Simulation summary

According to LDA, Ba₂Ti₂N₃F₃ in Cm (+2.4% biaxial strain in the (010) plane) has a mean density of states in a window of roughly ±0.2 eV centred on E_F of 0.266 states/eV per atom.
According to PBE+D3(BJ)-ATM, 3C-aluminum nitride (+2% biaxial strain in the (111) plane, other dimensions held) has a minimum optical phonon frequency ω_min at the Γ point (imaginary modes negative) of 610.2 cm-1.
At the MACE-MPA-0 (machine-learned potential) level, In₆AlBN₈ in P-42m shows a bulk modulus B_0 of 132 GPa.
According to PET-OMat-S (machine-learned potential), La₃InSi in Pm-3m has a formation energy per atom of -0.26 eV per atom.
At the revPBE level, cubic hafnium oxide in Fm-3m shows an energy relative to the Pca21 phase of 59.48 meV/atom.
According to optB88-vdW, TaMoIr₃Co₃ in Pm (remark: doubtful: it includes the strain energy of another functional's geometry) has a formation energy per atom of -0.35 eV per atom.
According to PBE, Cd₄As₂S in P3m1 has a mean density of states in a window of roughly ±0.2 eV centred on E_F of 0.085 states/eV per atom.
According to r2SCAN+D3(BJ), ordered GaSe₀.₇₅S₀.₂₅ in P3m1 has a bulk modulus B_0 of 32 GPa.